## Sr6IrAu [C2/m], 197Au Mössbauer spectrum
r2SCAN+rVV10 results
quadrupole splitting ΔE$_{Q}$ of Au: -0.65 mm/s
V$_{zz}$ at the Au nucleus: -6.03 ×10²¹ V/m²
EFG asymmetry (Au): 0.24